DFT results

We ran harmonic transition-state theory on optB88-vdW//rev-vdW-DF2 on SiN* + * → N* + Si* on Al/Sc-terminated Al₃Sc(111), with * a surface site (remark: the same calculation in rev-vdW-DF2 missed its lab check on barriers) and found that its log10 of the forward rate constant in s⁻¹ at 200 °C is 3.9, its log10 of the forward rate constant in s⁻¹ at 300 °C is 5.4, its log10 of the forward rate constant in s⁻¹ at 400 °C is 6.5 and its log10 of the reverse reaction rate per site in s⁻¹ at unit coverages and 300 °C is 3.6. When the reaction SiBr3I* → SiBr3* + I* on Si-terminated Mo3Si(110) is calculated with harmonic transition-state theory on rev-vdW-DF2 (remark: this method missed its lab check on barriers; DFT didn't follow the whole path), the log10 of the forward rate constant in s⁻¹ at 200 °C is 12.3, the log10 of the forward rate constant in s⁻¹ at 300 °C is 12.3, the log10 of the forward rate constant in s⁻¹ at 400 °C is 12.3, the log10 of the reverse reaction rate per site in s⁻¹ at unit coverages and 300 °C is -2.2 and the log10 of the reactive sticking probability at 300 °C is 0.0. We ran harmonic transition-state theory on optB88-vdW//rev-vdW-DF2 on the decomposition of surface-bound MoOF₄ to surface-bound MoF₄ and O on Mo(110) already carrying 8.0 O adatoms per nm² (periodic surface cell of 1.12 square nanometres) (remark: the same calculation in rev-vdW-DF2 missed its lab check on clean surfaces' barriers; the layer rearranges into a higher form than its reference, and a lower one may exist) and found that its log10 of the forward rate constant in s⁻¹ at 200 °C is 12.3, its log10 of the forward rate constant in s⁻¹ at 300 °C is 12.3, its log10 of the forward rate constant in s⁻¹ at 400 °C is 12.4, its log10 of the reverse reaction rate per site in s⁻¹ at unit coverages and 300 °C is 6.2 and its log₁₀ of the reaction probability per gas-surface collision at 300 °C, without blocking by the layer is 0.0. When the reaction Al(Cp)* → Al* + (Cp)* on Al-terminated γ-TiAl(110) is calculated with harmonic transition-state theory on rev-vdW-DF2 (remark: this method missed its lab check on barriers), the log10 of the forward rate constant in s⁻¹ at 200 °C is 2.2, the log10 of the forward rate constant in s⁻¹ at 300 °C is 4.1, the log10 of the forward rate constant in s⁻¹ at 400 °C is 5.4, the log10 of the reverse reaction rate per site in s⁻¹ at unit coverages and 300 °C is 11.0 and the log10 of the reactive sticking probability at 300 °C is 0.0. We ran harmonic transition-state theory on r2SCAN+rVV10//rev-vdW-DF2 on the reaction Si(CH3)(N(C(CH3)(NCH3))(CH3))* → SiN(C(CH3)(NCH3))(CH3)* + CH3* on Co(0001) (remark: the same calculation in rev-vdW-DF2 missed its lab check on barriers) and found that its log10 of the forward rate constant in s⁻¹ at 200 °C is 0.1, its log10 of the forward rate constant in s⁻¹ at 300 °C is 2.4, its log10 of the forward rate constant in s⁻¹ at 400 °C is 4.0 and its log10 of the reverse reaction rate per site in s⁻¹ at unit coverages and 300 °C is 3.8. We ran harmonic transition-state theory on RPBE//rev-vdW-DF2 on CO₂* → CO* + O* over Rh(111) with a CO precoverage of 6.0 per nm² (periodic surface cell of 1.01 square nanometres) (remark: the reactant is unbound in this method, so this means little) and found that its log10 of the forward rate constant in s⁻¹ at 200 °C is -2.0, its log10 of the forward rate constant in s⁻¹ at 300 °C is 0.3 and its log10 of the forward rate constant in s⁻¹ at 400 °C is 2.0. When CH₃OH* dissociation to CH₃O* + H* over the Ru/Si-terminated CsCl-type RuSi(110) slab is calculated with harmonic transition-state theory on optB88-vdW//rev-vdW-DF2 (remark: the same calculation in rev-vdW-DF2 missed its lab check on barriers), the log10 of the forward rate constant in s⁻¹ at 200 °C is 7.6, the log10 of the forward rate constant in s⁻¹ at 300 °C is 8.5, the log10 of the forward rate constant in s⁻¹ at 400 °C is 9.1, the log10 of the reverse reaction rate per site in s⁻¹ at unit coverages and 300 °C is 4.1 and the log10 of the reactive sticking probability at 300 °C is -2.8. When the reaction TiBr4* + Si* → TiBr3* + SiBr* on Si/Ti-terminated C54-TiSi2(131) (axes a < b < c) is calculated with harmonic transition-state theory on optB88-vdW//rev-vdW-DF2 (remark: the same calculation in rev-vdW-DF2 missed its lab check on barriers), the log10 of the forward rate coefficient in s⁻¹ per surface site at 200 °C, for unit coverages of the reactants is 1.6, the log10 of the forward rate coefficient in s⁻¹ per surface site at 300 °C, for unit coverages of the reactants is 3.6, the log10 of the forward rate coefficient in s⁻¹ per surface site at 400 °C, for unit coverages of the reactants is 5.0 and the log10 of the reverse reaction rate per site in s⁻¹ at unit coverages and 300 °C is 6.5.